With ωB97X-D3(BJ), we obtain for gaseous WH2F4 (name: tetrafluorodihydridotungsten) a H-W-H angle of 64 degrees.